Calculated properties

According to r2SCAN-D4//ωB97X-D3(BJ), the gas-phase conversion of IrF6 to Ir(CH3S)F5 via protonolysis by CH3SH with release of HF (remark: the same calculation in ωB97M-V missed its lab check on activation energies; strong spin-orbit coupling is left out) has a ΔH‡(298 K) relative to separated reactants on the doublet surface of 61.1 kJ mol⁻¹. At the HSE06-D3(BJ)//r2SCAN+rVV10 level, a neutral Te atom on Ge's site in hydrogen-passivated germanium (001) surface with 2×1 periodicity (in-plane supercell area 1.28 nm²) (remark: r2SCAN+rVV10 missed its lab check; its electronic state is in doubt) shows a layer-9-to-layer-2 segregation energy, negative values favour segregation of -0.61 eV, an E_seg, 9th → 3rd layer, between dimer rows (negative if favorable) of -0.35 eV, a ΔE(9→4) between dimer rows, negative when favorable of -0.15 eV, a fourth-layer segregation energy under a dimer row, referenced to the ninth layer, negative if favourable of 0.15 eV, a segregation energy to the 6th atomic layer from the 9th (negative = energetically favored) of -0.01 eV and a ΔE_seg (ninth layer to top layer, H of that site removed as ½ H2), negative if favourable of -1.79 eV. According to TASK on r2SCAN geometries, R3m-phase InGaZnO4 doped on the Zn site at V/(V + Zn) = 11.1 at.% (1.4×10²¹ V atoms/cm³) (host crystal with unmixed Ga and Zn layers at its undoped r2SCAN lattice constants, regularly spaced neutral dopants, without spin-orbit effects) (remark: not checked against measurements; the mass is rough, as the band is strongly mixed) has a band velocity renormalization v/v_undoped at the Fermi surface (corrected for Brillouin-zone folding) of 0.87. At the harmonic transition-state theory on r2SCAN+rVV10//rev-vdW-DF2 level, SiCl4* dissociation to SiCl3* and Cl* on the Co/Si-terminated CoSi(100) surface at a preadsorbed PF3 coverage of 3.4 nm⁻² (slab cell with a surface area of 1.17 nm²) (remark: the same calculation in rev-vdW-DF2 missed its lab check on clean surfaces' barriers; DFT didn't follow the whole path; the slab's lower magnetic state isn't used; may be too fast, as any rise to the separated fragments isn't counted) shows a log10 k_fwd (s⁻¹) at 200 °C of 7.2, a log10 k_fwd (s⁻¹) at 300 °C of 8.0 and a log10 k_fwd (s⁻¹) at 400 °C of 8.6. According to LAK on r2SCAN geometries, an O atom (bonded to 1 In and 3 Zn; 3.58 Å from the defect) at an O vacancy holding one H (charge -1; as H on metal; the missing O was bonded to 1 In, 1 Ga and 2 Zn; nearest metals Ga at 1.5 Å, Zn at 1.9 Å, In at 2.0 Å, Zn at 2.7 Å and Zn at 2.8 Å) in a-InGaZnO (In:Ga:Zn = 5:1:6) (remark: such values missed their lab check; a learned potential made the glass; it may ionize in a larger cell; metals trap two of the electrons, and in HSE06 such forms are almost never as stable as charge +1) has a ¹⁷O C_Q of -4.49 MHz. At the HSE06-D3(BJ) on r2SCAN+rVV10 geometries level, a HfS2-supported PtSSe layer (S-Pt-Se upward) in AbC CaB registry (stacking notation starts at the bottom, capitals mark anions, common in-plane lattice imposed on the layers) (remark: not checked against measurements; sensitive to the layer spacing, which this method didn't relax) shows a total energy referenced to the AbC AbC stacking order of 147.45 meV per unit cell. According to r2SCAN+rVV10, Pca2₁ HfO2 with Ca on 6.25% and Nb on 12.5% of the cation sites (zero stress, single Hf26Nb4Ca2O64 SQS, homogeneous polarization switching via Pbcm, O ions crossing the cation planes) has a VTS per cation of 32.57 Å³ and a computed band gap (at the transition state) of 3.19 eV. According to harmonic transition-state theory on r2SCAN+rVV10//rev-vdW-DF2, Mo(NH3)(CO)5* → Mo(CO)5* + NH3* on the Mo/N-terminated β-Mo2N(001) surface (remark: the same calculation in rev-vdW-DF2 missed its lab check on barriers; the program warned about an electronic state; only an estimate, as no saddle converged; further bonds break past the saddle) has a log10 of the backward rate constant in site⁻¹ s⁻¹ at 300 °C and unit coverages of -4.4. At the LAK + Landauer transport level, Zn substituting for Cu at the (112)[1-10] symmetric tilt grain boundary in θ-CuAl2 (1.21 solute atoms per nm²) (remark: the same calculation in r2SCAN missed its lab check on pure metals' clean boundaries; may include another fault beside the boundary; a lower structure may exist; may not be converged) shows a change in specific resistance relative to the clean grain boundary of 0.002 fΩ m², a resistance–area product (RA) of 0.614 fΩ m², a mean reflection coefficient for electrons of 37.4 % and an area-normalized Landauer conductance of 0.6094 ×10¹⁵ S/m². According to DFT (r2SCAN), a Zn atom (bonded to 4 O; 2.78 Å from the defect) at an O vacancy holding one H (charge +1; as H on metal; the missing O was bonded to 3 In; nearest metals In at 2.0 Å, In at 2.1 Å, In at 2.3 Å, Zn at 2.8 Å and Ga at 3.3 Å) in a-InGaZnO (In:Ga:Zn = 3:1:1) (remark: not checked against measurements; a learned potential made the glass; includes a lasting rearrangement of the glass; without the cell's charged background, about 0.2 eV higher per unit of positive charge; with the core hole its sign may differ) has an initial-state zinc 1s core-electron binding energy minus its mean value in the film without defects of -0.45 eV and a change in the atom's initial-state Zn 1s binding energy on introducing the defect of 0.04 eV. At the rev-vdW-DF2 level, the band of the Hf-O stretch of OH bonded to Hf (one mode per cell) at the reacting site after the step Hf-O-H* + Hf(NMe2)4 → Hf-O-Hf(NMe2)3* + HNMe2 (earlier: HfCl4 binds at O-H and loses Cl as HCl, then H2O replaces the grafted group's Cl with OH, releasing HCl (three times)) on α-cristobalite SiO2(101) surface with 4.9 single silanol groups per nm² (1.6 nm² per periodic cell) (remark: the product may have lower forms) shows a bond length averaged over the stretching bonds of 1.993 Å. According to r2SCAN+rVV10 with HSE06 band edges, a F-on-S substitution (FS) in stibnite (antimony trisulfide) (Wyckoff position 4c, 3-fold coordinated by Sb, mean distance 2.75 Å, elemental reservoirs) (remark: not checked against measurements) has a defect formation energy E^f for a mid-gap Fermi level of -2.43 eV and a preferred defect charge q with the electron chemical potential at mid-gap of 1 e.